Calculated properties

Within PBEsol ΔSCF on HSE06 geometries, a Si atom (bonded to 3 Si at 2.30 to 2.41 Å; 0.0 Å from the defect's centre; 1.0 Å into the Si from the interface) at a Si dangling bond (backed by three Si, a centre of the Pb family) (charge -1; 1.0 Å into the Si from the interface) in a stack of nitrided SiO₂ on (001) silicon (remark: atoms' shifts narrowly missed their lab check; one small model of the interface; the frozen core made Si's shifts 12% too large in test molecules) is found to have a ΔBE(Si 2p) vs. the interior mean of defect-free Si of -1.11 eV, an initial-state contribution to the Si 2p core-level shift relative to the mean line position inside the defect-free Si of -1.04 eV and a Si 2p XPS shift, screening part (ref. average peak position inside defect-free silicon) of -0.07 eV.
Within r2SCAN ΔSCF, Ge on Si's site next to Se on Si's site in diamond cubic Si (space group Fd-3m) (charge 0, atom: Si with 3 Si at 2.33 to 2.34 Å and 1 Se at 2.49 Å, 2.5 Å from the defect) (remark: such values missed their lab check; one k-point can split like atoms by about 0.3 eV; the frozen core may make Si's shifts 10 to 20% too large) is found to have a Si 2p core-level shift relative to the perfect crystal of 0.24 eV, a Si 2p BE shift due to initial-state effects, relative to the perfect lattice of 0.65 eV and a ΔEB(Si 2p) due to final-state effects (vs. the pristine host) of -0.41 eV.
Within PBEsol ΔSCF on HSE06 geometries, a Si atom (bonded to 1 O at 1.66 Å and 3 C at 1.86 to 1.89 Å; 1.2 Å into the 4H-SiC from the interface) in a stack of SiO₂/4H-SiC(11̄00) (remark: atoms' shifts narrowly missed their lab check; one small model of the interface; the frozen core made Si's shifts 12% too large in test molecules) is found to have a Si 2p XPS peak shift toward higher binding energy from the average position inside the 4H-SiC of 0.60 eV, a Si 2p binding energy shift due to initial-state effects, relative to the average inside the 4H-SiC of 0.29 eV and a total minus initial-state Si 2p core-level shift (both relative to the mean line inside the 4H-SiC) of 0.31 eV.